monoclinic HfO2 (P21/c), Nb on Hf's site next to interstitial H, net spin 1 μB at charge -1 and 2 μB at charge -2, in a metastable form at charge -1 by r2SCAN (remark: the pair isn't bound at some charges; such values missed their lab check) → relaxation energy (charge -1, from the geometry of charge -2) 0.88 eV, Huang Rhys factor (charge -1, from the geometry of charge -2) 17, effective phonon energy (charge -1, along the -1/-2 configuration coordinate) 46 meV, relaxation energy (charge -2, from the geometry of charge -1) 0.83 eV, Huang Rhys factor (charge -2, from the geometry of charge -1) 16, effective phonon energy (charge -2, along the -1/-2 configuration coordinate) 43 meV
a-SiO₂ carrying 2.1 trimethylsilyloxy groups and 2.1 OH per square nanometre, Mo atom (bonded to 6 F, and to O of the surface) of intact adsorbed MoF6, coverage 0.69 per nm² by r2SCAN+rVV10 (remark: one small patch, and a learned potential made the glass; the surface is metastable, as it has a lower form; at best metastable, as a reacted form is lower) → shortest bond length Mo-F 1.84 Å, longest bond length Mo-F 1.90 Å, bond length Mo-O (to the surface) 2.20 Å, height above the adsorbate-free surface's top heavy atom -2.2 Å